{"formula": "BaHfAs2O8", "sg": "C2/m", "xc": "hybrid DFT (HSE06)", "theoretical lowest direct bandgap [eV]": 6.157}
{"formula": "Li2CdI4", "sg": "P-42m", "case": "-1.2% biaxial strain in the (001) plane", "xc": "DFT (r2SCAN)", "theoretical lowest direct bandgap [eV]": 3.093}
{"formula": "tetragonal InN₄Sc₃", "sg": "I4/mmm", "case": "1.5 GPa", "xc": "GW (G0W0@PBE)", "theoretical lowest direct bandgap [eV]": 1.732}
{"formula": "cubic Ba₄SeTe₃", "sg": "Pm3̄m", "case": "keeping the Ba₄PoTe₃ lattice", "xc": "hybrid DFT (HSE06)", "theoretical lowest direct bandgap [eV]": 2.512}
{"formula": "trigonal F₆HgInRb", "sg": "P312", "xc": "HISS+SOC", "theoretical lowest direct bandgap [eV]": 5.857, "VRH shear modulus G [GPa]": 10.07, "Young's modulus (Voigt–Reuss–Hill average) [GPa]": 26.87, "elastic stiffness coefficient c11 [GPa]": 60.89, "elastic stiffness coefficient c12 [GPa]": 40.79, "elastic stiffness coefficient c13 [GPa]": 16.51}
{"formula": "rhombohedral BaLa₂O₆Sn", "sg": "R3", "xc": "HISS+SOC", "theoretical lowest direct bandgap [eV]": 5.867}
{"formula": "orthorhombic Ba₃O₇Sn₂", "sg": "Cmmm", "xc": "hybrid DFT (HSE06)", "theoretical lowest direct bandgap [eV]": 3.578}
{"formula": "ZnTe", "sg": "F-43m", "case": "+4.5% shear strain between [110] and [001]", "xc": "RS-DDH", "theoretical lowest direct bandgap [eV]": 1.965, "observed": "unstrained ZnTe (cubic, F-43m): band gap = 2.2 eV (298 K)"}
{"formula": "rhombohedral Hg₄Mg₃S₅Se₂", "sg": "R3m", "xc": "SCAN+rVV10", "theoretical lowest direct bandgap [eV]": 0.408}
{"formula": "tetragonal As₄GeSnZn₂", "sg": "I4̄", "xc": "DFT (r2SCAN)", "theoretical lowest direct bandgap [eV]": 0.476}
{"formula": "tetragonal CsF₅Pb₂", "sg": "I4/mmm", "case": "uniaxially strained by +1.6% along [100], zero transverse strain", "xc": "optB86b-vdW", "theoretical lowest direct bandgap [eV]": 3.709}
{"formula": "rhombohedral AgBiBr₆Li₂", "sg": "R3", "case": "under biaxial strain of +3% in the (0001) plane", "xc": "HSE12s", "theoretical lowest direct bandgap [eV]": 3.999}
{"formula": "hexagonal AgAlO₂", "sg": "P6₃/mmc", "case": "+3% [0001] uniaxial strain", "xc": "hybrid DFT (HSE06)", "theoretical lowest direct bandgap [eV]": 3.490}
{"formula": "rhombohedral HfS₆Sn₂", "sg": "R3̄", "case": "0.5 GPa", "xc": "DD-r2SCANH", "theoretical lowest direct bandgap [eV]": 2.158}
{"formula": "orthorhombic AuC₂N₃", "sg": "Cmcm", "case": "under biaxial strain of -2.4% in the (001) plane", "xc": "evGW@r2SCAN", "theoretical lowest direct bandgap [eV]": 4.571}
{"formula": "chalcopyrite AgInTe₂", "case": "under biaxial strain of -2.4% in the (100) plane", "xc": "evGW0@r2SCAN", "theoretical lowest direct bandgap [eV]": 0.927, "observed": "unstrained AgInTe2 (I-42d): smallest direct gap = 1.12 eV (300 K, absorption)"}